DFT results

Measurements on GaN (P63mc) find a work function of 4.1 eV. We ran optB88-vdW on a (110) slab of rock-salt GaN (4.5 Å film) (remark: doubtful) and found that its E_vac − E_F is 4.9 eV.